aqueous half-reaction [SnF3(OH)3]²⁻ + 2 H⁺ + 2 e⁻ ⇌ [SnF3(OH)]²⁻ + 2 H2O
functional: DLPNO-CCSD(T)/CBS//B3LYP-D4 plus ωB97M-V/SMD solvation with no outer waters
remark: the same calculation in ωB97M-V/SMD missed its lab check; the method's mean absolute error on like measurements is 0.29 V
standard reduction potential vs SHE: -0.16 V

amorphous HfO₂ film surface with an areal OH density of 6.7/nm², reaction O-H* + Hf(OtBu)4 → O-Hf(OtBu)3* + tBuOH (Hf(OtBu)4 = tetrakis(tert-butoxo)hafnium) at a full inhibitor layer of (dimethylamino)trimethylsilane (bound by SiMe3(NMe2) + H* → SiC3H9* + C2H7N; 2.5 per nm²), less one molecule per cell,, 1.19 nm² surface unit cell
functional: r2SCAN+rVV10
remark: one patch of a glass that a learned potential made
Bader charge of the reacting H atom at the transition state: 0.61 e
Bader charge of the reacting Hf atom at the transition state: 2.68 e

β-Si₃N₄(0001) surface with 6.0 NH₂ groups and 6.0 NH groups per nm², etch step (*N)SnF3 + H2O(g) → *NH + SnF3(OH)(g) (H2O breaking the last Sn-N back bond; once the site has reacted with 2 HF; Sn in place of the reacting Si atom; the site also has a dative bond to *NH; the site also has a dative bond to *NH2), 1.50 nm² supercell
functional: transition-state theory on HSE06-D3(BJ)//r2SCAN+rVV10 with a ωB97M-V cluster correction
remark: r2SCAN+rVV10 missed its lab check on barriers; the products lie above the transition state
log10 of the rate of crossing the barrier in s⁻¹ (from the gas at 1 Torr, per free site, 25 °C): -15.6
log10 of the rate of crossing the barrier in s⁻¹ (from the gas at 1 Torr, per free site, 250 °C): -8.0
log10 of the rate of crossing the barrier in s⁻¹ (from the gas at 1 Torr, per free site, 600 °C): -3.8
log10 of the rate constant of crossing the barrier in s⁻¹ (from the adsorbed state, 25 °C): -13.1
log10 of the rate constant of crossing the barrier in s⁻¹ (from the adsorbed state, 250 °C): -2.3
log10 of the rate constant of crossing the barrier in s⁻¹ (from the adsorbed state, 600 °C): 3.5

elementary step SiF₂I₂* + * → SiFI₂* + F* on CoSi₂(111) with Si termination
functional: harmonic transition-state theory on RPBE//rev-vdW-DF2
remark: the path may rise further; only an estimate, as no saddle converged; the reactant is unbound in this method, so this means little
log10 of the forward rate constant in s⁻¹ (200 °C): -1.0
log10 of the forward rate constant in s⁻¹ (300 °C): 1.3
log10 of the forward rate constant in s⁻¹ (400 °C): 3.0

dissociation of surface-bound cyclo[CH(SiI)CHCHCHCH] into cyclo[CH(Si)CHCHCHCH]* and I* on NbSi₂(101̄2) terminated by Si
functional: rev-vdW-DF2
remark: this method missed its lab check
activation barrier from the adsorbed reactant: 0.47 eV

pseudomorphic osmium on iridium (110)
functional: r2SCAN+rVV10
biaxial misfit strain (positive if stretched) (against fcc (110) at the same volume per atom): 0.4 %

am-InGaZnO₄ with a surface OH concentration of 6.9 per nm², Al atom (bonded to O and 2 C, and to O of the surface) of intact adsorbed AlMe2(OiPr), surface concentration Γ = 0.86 nm⁻²
functional: r2SCAN on r2SCAN+rVV10 geometries
remark: one small patch, and a learned potential made the glass; the surface is metastable, as it has a lower form; a bond of the surface opens
Bader charge of Al (ground state): 2.37 e
Bader charge of Al (with the core hole, counting its charge): 2.59 e
adsorbate's gain of Bader electrons with the core hole (which overstates the charge transfer): 0.21

gas-phase electron-impact dissociative ionization Au(C₂H₄) + e⁻ → Au⁺ + C₂H₄ + 2e⁻
functional: r2SCAN-D4//ωB97X-D3(BJ)
remark: not checked against measurements
thermochemical threshold energy at 0 K: 10.41 eV

monoclinic zirconium(IV) oxide, Cl_O–Oᵢ complex, ground-state configuration in each charge state
functional: HSE06
remark: the supercell may bias an open shell's anisotropy; not checked against measurements
slope of the formation energy with tensile biaxial strain in the (001) plane (charge -2, Fermi level at the valence band top): -197 meV/%
slope of the formation energy with tensile strain under uniaxial stress along [100] (charge -2, Fermi level at the valence band top): -57 meV/%

single Al adatom on Si(100)-(2×1):Cl (1 Cl per Si dimer atom)
functional: transition-state theory on PBEsol with r2SCAN+rVV10's prefactor
remark: the same calculation in r2SCAN+rVV10 missed its lab check on barriers; a lower site between the capping atoms may have been missed
rate per path of hopping in the easiest direction (25 °C): 18 s⁻¹
rate per path of hopping in the easiest direction (100 °C): 2700 s⁻¹
rate per path of hopping in the easiest direction (250 °C): 800000 s⁻¹
rate per path of hopping in the easiest direction (400 °C): 1.9e+07 s⁻¹

α-cristobalite SiO₂(101) surface with 4.9 Si-CH₃ groups per nm², N atom (in C2H6N; bonded to 2 C, and to C of the surface) of reacted Sn(NMe2)4 (split into C7H21N3Sn (with CH3 from the slab, with no bond to the surface) and C2H6N (on Si)), surface concentration Γ = 0.61 nm⁻²
functional: r2SCAN ΔSCF on r2SCAN+rVV10 geometries
remark: its lab check passed, but had no case like this; other products may be lower
core-level N 1s binding energy (from the vacuum level of the adsorbate-free surface, calibrated to one measured line): 404.85 eV

a-InGaZnO (In:Ga:Zn = 1:1:2), In atom (bonded to 4 O; 3.56 Å from the defect) at interstitial H (charge +1; as a hydroxyl; nearest metals Zn at 2.3 Å, In at 2.5 Å, Zn at 2.6 Å, In at 2.7 Å and Zn at 3.2 Å)
functional: r2SCAN
remark: not checked against measurements; a learned potential made the glass; without the cell's charged background, about 0.2 eV higher per unit of positive charge; with the core hole its sign may differ
initial-state In 1s binding-energy shift (relative to its element's mean in the defect-free film): 0.34 eV
initial-state In 1s binding-energy shift (relative to the same atom without the defect): 0.09 eV